Simulation summary

Na2HOBr in P21/m, (010) surface, 7.4 Å film / HISS+SOC (remark: doubtful: it includes the strain energy of another functional's geometry) / E_surf 0.29 J/m2
HfTiAuCu(110) surface in P4mm, tetragonal, 6.9-Å-thick slab / GGA-PBEsol / E_surf 1.86 J/m2
CaC4O4 in I41/amd, (110) surface, 7.3 Å film / HSE06 / E_surf 0.36 J/m2
In₅NP₂Sb₂(112̄0) surface in R3m, rhombohedral, 4.2-Å-thick slab / PET-OMat-S (machine-learned potential) / E_surf 0.21 J/m2
URuB₄(010) surface in Cmmm, orthorhombic, 4.7-Å-thick slab / LDA+SOC (remark: doubtful: it includes the strain energy of another functional's geometry) / E_surf 3.36 J/m2
CaPtAl₄(110) surface in Cmcm, orthorhombic, 8.1-Å-thick slab / r²SCAN / E_surf 1.31 J/m2
CdZnS₂(010) surface in Pna2₁, orthorhombic, 11.9-Å-thick slab / HSE06 / E_surf 0.39 J/m2
Sc₂HfIn₃(101) surface in P4/mmm, tetragonal, 6.1-Å-thick slab / rev-vdW-DF2 (remark: doubtful: it includes the strain energy of another functional's geometry) / E_surf 1.46 J/m2
Al₄PAs₂Sb(100) surface in I4̄2m, tetragonal, 14.4-Å-thick slab / SG4 / E_surf 1.05 J/m2
La₅AgZn₄(110) surface in P4/mmm, tetragonal, 10.5-Å-thick slab / r²SCAN (remark: doubtful: the cells may differ in a second way, such as a distortion that only some of them made, so their differences needn't come from the stated change) / E_surf 0.82 J/m2
RbICl in P-1, (100) surface, 9.1 Å film / HSE06 / E_surf 0.15 J/m2
PbTe₂(100) surface in I4/mcm, tetragonal, 10.3-Å-thick slab / GGA-PBEsol / E_surf 0.32 J/m2
LiBiF4 in I41/a, (001) surface, 8.4 Å film / MACE-MPA-0 (machine-learned potential) / E_surf 0.48 J/m2
Mo₂P₃As(010) surface in Cm, monoclinic, 6.3-Å-thick slab / GGA-PBEsol / E_surf 2.41 J/m2
Ba₂CoN₂(001) surface in I4/mmm, tetragonal, 12.7-Å-thick slab / GGA-PBEsol / E_surf 0.46 J/m2
Ti₈AlSb₂(100) surface in C2/m, monoclinic, 13.3-Å-thick slab / PET-MAD-S 1.6 (machine-learned potential) / E_surf 1.43 J/m2
Ag₂SbTe₂Se(010) surface in Cmc2₁, orthorhombic, 10.8-Å-thick slab / r²SCAN / E_surf 0.13 J/m2
LiSnAs(101̄1) surface in R3̄m, rhombohedral, 14.4-Å-thick slab / HSE03 (remark: doubtful: it includes the strain energy of another functional's geometry) / E_surf 0.30 J/m2
Ni3Sn2Sb2 in Cm, (010) surface, 8.1 Å film / HSE06 (remark: doubtful: it includes the strain energy of another functional's geometry) / E_surf 0.94 J/m2
CaAuInGa(110) surface in C2/m, monoclinic, 8.2-Å-thick slab / PET-OMAD-S (machine-learned potential) / E_surf 0.88 J/m2
Ag2GeS2Te in Imm2, (010) surface, 17.8 Å film / PBEsol+D3(BJ) (remark: doubtful: it includes the strain energy of another functional's geometry) / E_surf 0.46 J/m2
BaPbHgO2Br2 in Cm, (010) surface, 4.1 Å film / GGA-PBEsol / E_surf 0.29 J/m2
V₂RhC(112̄0) surface in R3m, rhombohedral, 7.1-Å-thick slab / GGA-PBEsol / E_surf 3.18 J/m2
TiTaNbRh in P4mm, (110) surface, 4.5 Å film / mBEEF (remark: doubtful: it includes the strain energy of another functional's geometry) / E_surf 2.18 J/m2
Ir₅Pt(010) surface in Cmmm, orthorhombic, 11.6-Å-thick slab / HSEsol (remark: doubtful: it includes the strain energy of another functional's geometry) / E_surf 3.92 J/m2
half-Heusler TiNiGe(110) surface, 9.9-Å-thick slab / MACE-MPA-0 (machine-learned potential) / E_surf 1.82 J/m2
Sc3Zn4Al2 in C2/m, (001) surface, 14.5 Å film / LDA (remark: doubtful: it includes the strain energy of another functional's geometry) / E_surf 1.54 J/m2
LuAP perovskite(001) surface, 10.2-Å-thick slab / LAK (remark: doubtful: it includes the strain energy of another functional's geometry) / E_surf 1.87 J/m2
LaAgOSe(101) surface in P4/nmm, tetragonal, 11.2-Å-thick slab / r²SCAN / E_surf 0.80 J/m2
MoIr(110) surface in P4/mmm, tetragonal, 5.8-Å-thick slab / LDA (VWN) (remark: doubtful: it includes the strain energy of another functional's geometry) / E_surf 3.75 J/m2
Zr₂PtSi₂(100) surface in Immm, orthorhombic, 7.6-Å-thick slab / PET-MAD-S 1.6 (machine-learned potential) / E_surf 2.37 J/m2
In₂S₂Se(001) surface in C2/c, monoclinic, 14.9-Å-thick slab / PET-OMAD-S (machine-learned potential) / E_surf 0.14 J/m2